| Compound | Symmetry | Method | Result |
|---|---|---|---|
| La2IrAu3Ga4 | P-4m2 | r2SCAN | magnetization M 0.0 μB per atom |
| YB2C2 | P4/mbm, tetragonal | PBE | formation enthalpy -0.5 eV/atom |